| Compound | Symmetry | System | Method | Remark | Result |
|---|---|---|---|---|---|
| cubic SrF2 | - | under biaxial strain of +1.5% in the (001) plane, other dimensions fixed | DFT (PBE) | - | average electron effective mass 0.52 m_0 |
| PbSrCrBiSe6 | F-43m | - | DFT (PBE) | - | theoretical E_gap 0.00 eV |
| C2 Mo1 W1 | R-3m | same cell size and shape as TaMoC2 | DFT (PBEsol) | - | near-Fermi-level density of states (DOS, window half-width ≈ 0.2 eV) 0.592 states/eV per atom; avg. Fermi velocity vF 6.006 10⁵ m/s |
| Al1 Rh1 | P-6m2 | - | DFT (PBE) | - | lowest ω_opt(Γ) (< 0 if imaginary) 224.3 cm⁻¹ |
| KLaTi2O6 | P4/mmm | - | DFT (PBE) | doubtful | average electron effective mass 0.63 m_0 |
| Li3 Y1 | Fm-3m | - | rev-vdW-DF2 | - | near-Fermi-level density of states (DOS, window half-width ≈ 0.2 eV) 1.147 states/eV per atom; avg. Fermi velocity vF 2.925 10⁵ m/s; elastic stiffness coefficient c11 20.60 GPa; elastic stiffness coefficient c12 22.64 GPa; elastic stiffness coefficient c44 4.82 GPa |
| Ag2 Al1 Ga1 Se4 | I-4 | - | DFT (r2SCAN) | - | average volume per atom 24.7 A^3/atom |
| Al1 B1 Ga1 N3 | Cm | at a pressure of 8 GPa | DFT-LDA | - | average electron effective mass 0.60 m_0 |